{"compound": "cubic Rh", "space_group": "Fm-3m", "system": "cleavage along a (111) plane doped with Ca at Rh sites, 4.0 Ca atoms/nm² (1 per 4 primitive surface cells), charge-neutral supercell, cleaved between atomic layers 2.19 Å apart, Ca on the relaxed cleavage surface", "method": "r2SCAN", "remark": "r2SCAN probably overstates the clean faces' magnetism", "Bader charge on Ca [e]": 1.34, "d_min(Ca-Rh) [angstrom]": 2.894, "z(Ca) − z(topmost host atom) [angstrom]": 1.07}